Computed values

r2SCAN with independent particles and HSE06's gap, at 589 nm predicts that NaTiON (Pmmn, #59) (gap: HSE06, wavelength: 589, thickness: 500) has a refractive index at 589 nm of 2.38 and a birefringence at 589 nm of 0.782.
r2SCAN+rVV10 with independent particles and HSE06's gap, at 589 nm gives vacancy-ordered double perovskite Cs₂TeCl₆ (Fm3̄m, #225) (gap: HSE06, wavelength: 589, thickness: 500) a refractive index at 589 nm of 2.09 and a birefringence at 589 nm of 0.000.
r2SCAN with independent particles and HSE06's gap, at 589 nm gives Sc₂O₂S (P6₃/mmc, #194) (gap: HSE06, wavelength: 589, thickness: 500) a refractive index at 589 nm of 2.45 and a birefringence at 589 nm of 0.035.